DFT results

Task: estimate the DFT (PBEsol) result for Si5GeC2 (P-42m) (remark: doubtful: the cell and its end members may not have kept one structure).
Answer: ΔE_mix vs. P-43m Si5Ge3 and P-43m Si5C3 147.8 meV atom⁻¹